Calculated properties

r2SCAN+rVV10 run on Sn2PtK2 in Cmmm finished: spectral bandwidth of optical hyperbolicity = 0.18 eV, CIELAB chroma C*_ab = 19, lightness L* = 66, a* value = 14, color coordinate b* = 12, smallest principal value of ħω_p = 2.08 eV
r2SCAN run on Mo6LuSe8 Chevrel phase finished: calculated bandgap = 0.00 eV [measured: band gap = 0 eV (PbMo6S8 type, a metal, no gap)]
HSE06 run on Ba6CdSn3Nb2O18 in I4/m, carriers: holes finished: smallest principal hole effective mass (HSE06) = 0.46 m_e, valence-band DOS effective mass m_d* from HSE06 = 1.34 m_e, assured m*_DOS,h (HSE06) = 1.34 m_e, hole Fermi surface complexity factor (HSE06) = 2.7, assured valence-band Fermi surface complexity factor N_v*K* from HSE06 = 2.7, HSE06 minimum direct VB1–VB2 splitting near the VBM = 0.95 eV
r2SCAN run on Sr7Cl2F12 in P-6 finished: V/N = 16.1 Å³/atom